Simulation summary

Task: estimate the DFT-HSE06 result for SrPbCr2O8 [P-3m1].
Answer: theoretical smallest valence-to-conduction band separation at the same k-point 3.68 eV, theoretical SOC-corrected band gap 3.39 eV and theoretical lowest direct bandgap including spin-orbit interaction 3.49 eV